## amorphous Si42C10O64 cell representing H-free SiOC with 9 at.% C, reaction Si-C + HCl → Si-Cl + H-C of one molecule with one Si-C bond, at one 1.89 Å bond picked as typical, with the attacked Si bonded to 2 O and 2 C, and the leaving C to 4 Si at angles of 82°, 112° and 120° to the bond
transition-state theory on r2SCAN+rVV10 results
remark: not checked against measurements; the glass is a bond-switching model; no tunnelling or back reaction
decadic logarithm of the kinetic prefactor in s⁻¹ with the zero-point vibrational term at 900 °C: 12.1

## α-cristobalite SiO2(101) with 4.9 single silanols per nm², band of the Si-O stretch of OH bonded to Si (mixed with the bend of OH bonded to Si; motion of the slab's own bonds; the lower in wavenumber of 2 such; 2 modes per cell) at the reacting site before the step O-MoCl4* + BEt3 → O-MoEtCl3* + BEt2Cl (earlier: MoCl5 binds at O-H and loses Cl as HCl), 1.6 nm² cell
GGA-PBEsol results
⟨d⟩ of the stretching bonds: 1.637 Å

## rutile SnO2 (space group P42/mnm), Zn on Sn's site, charge +1, spin 3/2, about Cs symmetry, nucleus: Sn with 6 O at 2.02 to 2.18 Å, 3.7 Å from the atom with the most spin, mean of 2 alike
DD-PBE0 on HSE06 geometries results
remark: a lower, rearranged state exists; the isotropic part lacks core polarization
isotropic component of the tin-119 hyperfine tensor: 47.1 MHz
axial component b of the tin-119 hyperfine tensor (A∥ = A_iso + 2b): 1.98 MHz

## diamond cubic Si (space group Fd-3m), defect pair of substitutional As and Cl at an interstitial site, net spin 0 μB at charge +2 and 1 μB at charge +1
HISS results
remark: one charge is never the lowest (negative U); the pair isn't bound at some charges; such barriers missed their lab check, and real ones can be far lower
electron capture barrier from Marcus theory (initial charge state +2): 0.10 eV
classical thermal barrier for hole capture from the 1D configuration-coordinate model, starting charge state +1: 0.22 eV
E_b (Marcus), hole capture, q = +1: 0.33 eV

## Si4O5N2 on Si(001), Si dangling bond (backed by three Si, a centre of the Pb family) with B in place of the Si near the interface, 0.9 Å into the Si from interface 1
HSE06 hybrid DFT results
remark: one site in one model; this method missed its lab check
ε(0/-1) − E_VBM, Si: 0.75 eV

## H-doped MgZnO2 (Pmc2₁), 3.12% H_O, 1.3×10²¹ cm⁻³, ordered alloy, periodic array of neutral dopants, site beside 2 Mg and 2 Zn, at the undoped r2SCAN lattice, site symmetry m, no spin-orbit coupling
HSE06 on r2SCAN geometries results
remark: this method missed its lab check; another form is close in energy, and other methods may prefer it
theoretical change in E_g with doping (host-like valence edge to host-like conduction edge): 0.103 eV

## the gas-phase protolysis MoBr4 + (CH3)3CNH2 → Mo((CH3)3CNH)Br3 + HBr
transition-state theory with Eckart tunneling on PBE0-D3(BJ)//ωB97X-D3(BJ) results
remark: the same calculation in ωB97M-V missed its lab check on rates
log10 of the high-pressure-limit rate constant (cm³ molecule⁻¹ s⁻¹) at 100 °C: -19.0
log10 of the high-pressure-limit rate constant (cm³ molecule⁻¹ s⁻¹) at 200 °C: -18.1
log10 of the high-pressure-limit rate constant (cm³ molecule⁻¹ s⁻¹) at 300 °C: -17.5
log10 of the high-pressure-limit rate constant (cm³ molecule⁻¹ s⁻¹) at 400 °C: -17.1

## second transition state in the aqueous cleavage of the Si-O bond of SiF-O at a corner of the cube Si8O12, whose other corners bear H (a cluster model of SiO2) by acid hydrolysis with H3O⁺, 3 further explicit waters, etchant at 1 mol/L, associative path; at this point: Si-O breaks and 2 H transfers
ωB97M-V/SMD//B3LYP-D4 results
Wiberg bond index of the Si–O bond to the leaving group: 0.34
central Si atomic charge (IAO): 1.95 e
leaving O atom charge (IAO): -0.85 e

## Al on Si's site near the interface of SiO2 on the polar faces of 4H-SiC, 0.6 Å into the 4H-SiC from interface 1, the Si face, (0001), of 4H-SiC against SiO2, at a site bonded to 3 C + 1 O
HISS results
remark: one site in one model; the same calculation in HSE06 missed its lab check
E(0/-1) − E_V in terms of the 4H-SiC valence band edge: 0.43 eV

## wurtzite-phase Al0.67Sc0.33N in which arsenic occupies 8.33% of the anion positions, stress-free, one quasi-random Al32Sc16N44As4 cell
r2SCAN+rVV10 results
ECN of Al: 3.7
mean interatomic distance from Al to its bonded neighbors: 1.913 Å
ECN of Sc: 3.8
mean interatomic distance from Sc to its bonded neighbors: 2.117 Å
ECN of N: 3.8
mean interatomic distance from N to its bonded neighbors: 1.950 Å

## Zn4SeS3 (space group P-43m), substitutional Hf impurity at the Zn site, an ordered alloy
r2SCAN with HSE06 band edges results
remark: such peaks were too low in GaN
vertical emission energy for radiative hole capture by the +1 state: 1.75 eV

## amorphous In2O3, O atom (bonded to 4 In at 2.11 to 2.26 Å) (the lower in coupling of 2 such), defect-free, quenched sample 6
HSE06 on r2SCAN geometries results
remark: such values missed their lab check; a learned potential made the glass
C_Q (e²qQ/h) of ¹⁷O: -1.98 MHz

## h-BN, defect pair of a substitutional Be impurity at the B site and a substitutional C impurity at the N site, at the measured lattice, charge +1, spin 1/2, about Cs symmetry, nucleus: B with 3 N at 1.44 to 1.46 Å, 1.46 Å from the atom with the most spin, mean of 2 alike, the higher in isotropic coupling's size of 2 such
DD-PBE0 on HSE06 geometries results
isotropic hyperfine parameter a for ¹¹B: -12.9 MHz
axial part b of the boron-11 hyperfine tensor (where A∥ = a + 2b): 3.42 MHz
¹¹B quadrupolar coupling constant C_Q: 3.81 MHz
integrated spin magnetization in the atom's Voronoi volume: 0.002 electrons

## aqueous [Ta(C2H2O3)(OH)4]⁻, distorted octahedral, singlet, ligand bound by 1 alcohol O and 1 carboxyl O; ligand, in any protonation state: glycolate
B3LYP-D4/C-PCM with no outer waters results
highest normal-mode frequency (harmonic): 3834 1/cm

## reaction 1/2 [Cu(Me-amd)]2(g) + 7/6 [AlI3]2(g) + 7/2 H2(g) → CuAl2(s) + 1/3 AlH2(Me-amd)(g) + 2/3 CH3CHNCH3(g) + 2/3 HCN(g) + 7 HI(g), Me-amd: N,N'-dimethylacetamidinate
ωB97M-V with measured sublimation enthalpies and rev-vdW-DF2's formation energy of the solid results
remark: this method missed its lab check
ΔH_rxn(298 K): 7.59 eV

## Cr on Mo's site beside an adatom of H in free-standing monolayer 2H-MoTe2
HSE06 hybrid DFT results
remark: the same atoms are lower as another defect; may be a broken-symmetry spin state; such sites, shapes and spins missed their lab check
M_tot (spin only, q = +1): 0.0 Bohr magnetons
M_tot (spin only, q = 0): 1 Bohr magnetons
M_tot (spin only, q = -1): 2 Bohr magnetons
M_tot (spin only, q = -2): 3 Bohr magnetons

## 2H-WSe2 (space group P63/mmc) doped with 2.0×10²¹ cm⁻³ chlorine occupying 6.25% of the selenium sites, bulk layered crystal, periodic array of neutral dopants, at the undoped r2SCAN+rVV10 lattice, no spin-orbit coupling
HSE06 on r2SCAN+rVV10 geometries results
remark: not checked against measurements; the sampled k-points may miss some valleys
Fermi level referenced to the CBM in the charged, jellium-compensated undoped cell with as many conduction electrons: 0.314 eV

## (Sc, W) co-doped monoclinic ZrO2 (P21/c) with 12.5% Sc and 6.25% W on the cation sites, stress-free, one quasi-random Zr26Sc4W2O64 cell
HSE06 hybrid DFT results
remark: not checked against measurements
⟨ε_∞⟩: 4.57

## [Fe(C7H5O2)(H2O)5]2+ (solvent: water), octahedral, sextet, ligand bound by 1 carboxyl O; ligand, in any protonation state: benzoate
B3LYP-D4/C-PCM with 12 explicit outer waters results
mean iron–carboxyl oxygen bond length: 1.961 Å
mean Fe–O(water) bond distance: 2.052 Å
no. of H-bonds donated to outer H₂O: 9
total number of HBs accepted from the outer solvating waters: 1

## HfZrO4 (space group Pc), defect pair of a substitutional Al impurity at the Hf site and a substitutional W impurity at the Hf site, polar orthorhombic phase, Hf and Zr in alternate (001) planes, charge 0, spin 1/2, about C1 symmetry, nucleus: W with 7 O at 1.89 to 2.29 Å, part of the defect and with the most spin
r2SCAN on HSE06 geometries results
integrated spin magnetization in the atom's Voronoi volume: 0.732 electrons

## HfO2 (space group Pca21), substitutional W impurity at the Hf site, net spin 1 μB at charge +1 and 2 μB at charge 0
r2SCAN + one-dimensional multiphonon theory with HSE06 coupling results
remark: other routes probably dominate; such values missed their lab check badly, and real capture can be far faster
direct multiphonon electron capture cross-section at 300 K, charge state +1: 6.7e-19 cm²

## COOH on Ir(211) at an initial Cp coverage of 1.6 nm⁻², 1.82 nm² cell
rev-vdW-DF2 results
remark: this method missed its lab check on clean surfaces; the clean surface's cell may differ in width
E_ads − E_ads(clean surface), positive if weaker: -0.06 eV

## amorphous In-Zn oxide (In:Zn = 1:5), O atom (bonded to 2 In and 2 Zn; 3.40 Å from the defect) at an O vacancy holding one H (charge -1; as H on metal; the missing O was bonded to 2 In and 2 Zn; nearest metals Zn at 1.8 Å, In at 2.3 Å, In at 2.4 Å, Zn at 2.7 Å and Zn at 3.6 Å)
r2SCAN meta-GGA results
remark: such values missed their lab check; a learned potential made the glass; it may ionize in a larger cell; metals trap two of the electrons, and in HSE06 such forms are almost never as stable as charge +1
C_Q (e²qQ/h) of ¹⁷O: 2.85 MHz
η (EFG): 0.85

## amorphous Ga-Zn-O with Ga:Zn = 1:2, Zn atom (bonded to 5 O; to 4 O without the defect; 3.94 Å from the defect) at an O vacancy (charge +2; the missing O was bonded to 2 Ga and 2 Zn; nearest metals Zn at 2.1 Å, Ga at 2.5 Å, Ga at 2.6 Å, Ga at 2.6 Å and Zn at 2.7 Å)
r2SCAN meta-GGA results
remark: not checked against measurements; a learned potential made the glass; without the cell's charged background, about 0.2 eV higher per unit of positive charge; with the core hole its sign may differ
initial-state Zn 1s binding energy relative to the average for zinc in the defect-free film: 0.21 eV
Zn 1s BE shift (initial state only, same atom, defective minus pristine): 0.07 eV